First-principles data

crystal & space group & system & theory & remark & result \\
\hline
cesium hexafluoroplatinate(IV) (Cs2PtF6) & P-3m1, No. 164 & (11-20) surface, 9.3 Å thick film & DFT-PBEsol & - & ionization potential 6.03 eV \\
Al4Ca & I4/mmm, No. 139 & (100) surface, 6.4 Å thick film & HISS & doubtful: it includes the strain energy of another functional's geometry & surface energy γ 0.93 J m-2 \\
PbSSeSn & P2/m, No. 10 & neutral selenium-site vacancy, 32-atom supercell, elemental reference states & r²SCAN-L & doubtful: it includes the strain energy of another functional's geometry & E_f 1.54 eV \\
GeN4SiSn2 & Cm, No. 8 & - & DFT (r2SCAN) & - & theoretical density 6.171 g/cc; average nearest-neighbor distance ⟨d_NN⟩ 1.889 Å; a 9.074 Å; cell length b 5.579 Å; c lattice constant 4.997 Å; angle between the a and c axes of the conventional cell 123.0 ° \\